First-principles data

When a 2D form of NbWS4 (space group Cm) (2 layers) is calculated with PBE+D3(BJ), the mean density of states in a window of roughly ±0.2 eV centred on E_F is 0.460 states/eV per atom.
When a (001)-oriented rock salt HfN surface (space group Fm-3m) (13.6 Å film) is calculated with r2SCAN+SOC, the mean density of states in a window of roughly ±0.2 eV centred on E_F is 0.266 states/eV per atom.
We ran GGA-PBE on the (001) surface of Sr2CuO3 (space group Immm) (6.4 Å film) (remark: doubtful) and found that its mean density of states in a window of roughly ±0.2 eV centred on E_F is 0.117 states/eV per atom.
When the (11-20) surface of C40 TaSi2 (space group P6222) (8.7 Å film) is calculated with LDA, the mean density of states in a window of roughly ±0.2 eV centred on E_F is 0.336 states/eV per atom.